Computed values

Nb5CrMn4 (P4/mmm) by PBEsol -> min. optical phonon freq. at Γ (imag. as negative) 50.95 1/cm
Ta3S4 (P63/m) by PET-OMat-S (machine-learned potential) -> min. optical phonon freq. at Γ (imag. as negative) 70.48 1/cm
MgAuZn2 (I-4m2) by PET-MAD-S 1.6 (machine-learned potential) -> min. optical phonon freq. at Γ (imag. as negative) 93.39 1/cm
ZrPt7Si2 (I4/mmm) by PBEsol -> min. optical phonon freq. at Γ (imag. as negative) 67.00 1/cm
Ba2GeNAs (P21/m) by PBEsol -> min. optical phonon freq. at Γ (imag. as negative) 52.47 1/cm
Pt2AgTe3 (P-3m1) by MACE-MPA-0 (machine-learned potential) -> min. optical phonon freq. at Γ (imag. as negative) 47.60 1/cm
Ag2SiSeTe2 (Cmc21) by PBEsol -> min. optical phonon freq. at Γ (imag. as negative) 22.70 1/cm
Pt5Ni7 (C2/m) by MEAM (force field) -> min. optical phonon freq. at Γ (imag. as negative) 89.65 1/cm
Fe2MnGeN (I4/mcm) by PBEsol (remark: not the ground state) -> min. optical phonon freq. at Γ (imag. as negative) 139.7 1/cm
Zr6Al2P (P-62m) by MACE-MPA-0 (machine-learned potential) -> min. optical phonon freq. at Γ (imag. as negative) 75.94 1/cm
HfTa5Mo6 (Immm) by PET-MAD-S 1.6 (machine-learned potential) -> min. optical phonon freq. at Γ (imag. as negative) 107.1 1/cm
Ti4IrCu (P4/mmm) by SevenNet-l3i5 (machine-learned potential) -> min. optical phonon freq. at Γ (imag. as negative) 72.08 1/cm
La2PdAgGe2 (P-6m2) by PBEsol -> min. optical phonon freq. at Γ (imag. as negative) -36.55 1/cm
CoPtCu2 (I4/mmm) by EAM (force field) -> min. optical phonon freq. at Γ (imag. as negative) 141.1 1/cm
Si5CGe4 (Cm) by PBEsol -> min. optical phonon freq. at Γ (imag. as negative) 71.11 1/cm
Co5Ni2 (C2/m) by PET-OMat-S (machine-learned potential) -> min. optical phonon freq. at Γ (imag. as negative) 149.0 1/cm
Bi2Sb4S4Te5 (Cm) by PET-MAD-S 1.6+D3(BJ) (machine-learned potential) -> min. optical phonon freq. at Γ (imag. as negative) -50.21 1/cm
Pb4SSeTe2 (C2/m) by PET-MAD-S 1.6 (machine-learned potential) -> min. optical phonon freq. at Γ (imag. as negative) 32.80 1/cm
Mg2Sc2Pt3 (R-3m) by SevenNet-0 (machine-learned potential) -> min. optical phonon freq. at Γ (imag. as negative) 55.47 1/cm
Ru3Co2Cu (Amm2) by PET-OMat-S (machine-learned potential) -> min. optical phonon freq. at Γ (imag. as negative) 96.45 1/cm
Ta5Nb3 (P4/mmm) by PET-OMAD-S (machine-learned potential) -> min. optical phonon freq. at Γ (imag. as negative) 32.01 1/cm
TiFeSi (Pnma) by PBEsol -> min. optical phonon freq. at Γ (imag. as negative) 125.1 1/cm
Ca3YZr2N6 (C2/m) by PET-MAD-S 1.6 (machine-learned potential) -> min. optical phonon freq. at Γ (imag. as negative) 146.8 1/cm
VW2GeSi5 (Fmm2) by PET-MAD-S 1.6 (machine-learned potential) -> min. optical phonon freq. at Γ (imag. as negative) 139.3 1/cm